DFT results

crystal & space group & case & method & result \\
\hline
hexagonal NiMnGe & - & -3% (0001) biaxial strain, out-of-plane dimension fixed & DFT (PBE) & mean nearest-neighbour distance 2.402 Å; d$_{min}$(Ge–first shell) 2.288 Å; longest Ge bond length in the first coordination shell 2.639 Å \\
molybdenum(IV) sulfide & - & 2D form, uniaxial strain of +1% parallel to the shortest primitive vector & DFT (PBE) & mean nearest-neighbour distance 2.409 Å; thickness excluding van der Waals radii 3.118 Å; d$_{min}$(S–first shell) 2.409 Å; longest S bond length in the first coordination shell 2.418 Å; resulting in-plane strain in the transverse direction -0.247 % \\
Hf$_5$CN$_4$ & R$\bar{3}$m & +3% (0001) biaxial strain, out-of-plane dimension fixed & DFT (PBEsol) & mean nearest-neighbour distance 2.291 Å; d$_{min}$(N–first shell) 2.285 Å; longest N bond length in the first coordination shell 2.346 Å \\
Zn$_5$CdO$_6$ & Cm & +2.4% (100) biaxial strain, out-of-plane dimension fixed & DFT-LDA & mean nearest-neighbour distance 1.987 Å; d$_{min}$(O–first shell) 1.940 Å; longest O bond length in the first coordination shell 2.181 Å \\
GeSi7 & R3m & on the lattice of SnSi7 & DFT (PBEsol) & mean nearest-neighbour distance 2.406 Å; mean distance between the germanium site and the 4 closest atoms 2.431 Å \\
Zn$_4$CuMn$_3$ & Im$\bar{3}$m & -3% (111) biaxial strain, out-of-plane dimension fixed & DFT (PBE) & mean nearest-neighbour distance 2.532 Å; d$_{min}$(Zn–first shell) 2.532 Å; longest Zn bond length in the first coordination shell 2.602 Å \\
Na2InAl & F-43m & on the lattice of Na2InGa & DFT (PBEsol) & mean nearest-neighbour distance 3.065 Å; mean distance between the aluminum site and the 8 closest atoms 3.065 Å \\
Nb$_2$Ta$_2$CN$_3$ & P3m1 & +1.5% (0001) biaxial strain, out-of-plane dimension fixed & DFT (PBE) & mean nearest-neighbour distance 2.221 Å; d$_{min}$(Ta–first shell) 2.209 Å; longest Ta bond length in the first coordination shell 2.281 Å \\